Calculated properties

Crystal; System; Functional; TS bond length of the Pt–C bond that is cleaved [Å]; Lower bound on the imaginary vibrational wavenumber of the transition state [cm⁻¹]
bare Ru(0001); reaction Pt(MeCp)Me3 → Pt(MeCp)Me2* + Me* (dissociative adsorption), 1.01 nm² cell; r2SCAN+rVV10; 2.51; 68